V_Ga in the near-interface region of an amorphous Al2O3/amorphous InGaZnO4 heterostructure, distance from interface 1 into the amorphous InGaZnO4: 0.4 Å by HISS (remark: one site in one model; shallow levels aren't counted; the defect moves or rebonds away from this site; includes a wider rearrangement of the stack) => stable charge state at the VBM of amorphous InGaZnO4 3 e, thermodynamically stable charge state for EF at the a-InGaZnO4 CBM -3 e